{"compound": "CuRuTeO6", "space_group": "C2/c", "method": "DFT-r2SCAN", "Cu phonon band center [cm^-1]": 139, "Ru phonon band center [cm^-1]": 243, "Te phonon band center [cm^-1]": 219, "O phonon band center [cm^-1]": 441}
{"compound": "Y4Ti2Nb2O15", "space_group": "Imm2", "method": "DFT-r2SCAN", "remark": "signs depend on the cell's orientation", "second-order non-linear optical coefficient d33 [pm/V]": -10.2, "second-order non-linear optical coefficient d31 [pm/V]": -4.07, "second-order non-linear optical coefficient d32 [pm/V]": -2.04}
{"compound": "Ba2HfZrN4", "space_group": "P4mm", "system": "600 K", "method": "DFT-r2SCAN", "cubic-to-harmonic force ratio in percent at classical thermal displacements": 20, "four-phonon share of heat-carrying phonon scattering in per cent": 18, "percent of lattice heat conduction due to interband phonon tunneling": 11}
{"compound": "ilmenite ZnSnO3", "method": "DFT-r2SCAN", "remark": "without LO-TO splitting", "highest optical phonon frequency at Γ [cm^-1]": 633}
{"compound": "Rb2LiCoH6", "space_group": "P-3m1", "method": "DFT-r2SCAN", "remark": "without LO-TO splitting", "highest optical phonon frequency at Γ [cm^-1]": 1744}
{"compound": "RhSF", "space_group": "P3m1", "method": "DFT-HSE06", "high-frequency dielectric constant ε_∞": 7.24, "optical index n": 2.69, "birefringence": 1.097, "normal-incidence reflectivity from ε_∞": 0.210, "electronic contribution to the polarizability [Å³ per formula unit]": 7.22}
{"compound": "zinc-blende InP", "method": "DFT-r2SCAN", "conduction band edge slope dE_c/dT at room temperature with fixed lattice parameters [meV/K]": -0.15, "zero-point shift ΔE_CBM excluding lattice expansion [meV]": -20, "conduction band edge shift at room temperature (fixed lattice) [meV]": -54}
{"compound": "CuP3O9", "space_group": "Cc", "method": "r2SCAN and HSE06", "k²_max (thickness-shear mode) [%]": 0.3, "largest thin-film piezoelectric coefficient e_31,f [C m⁻²]": 0.15, "energy harvesting figure of merit in the optimum orientation [GPa]": 0.39}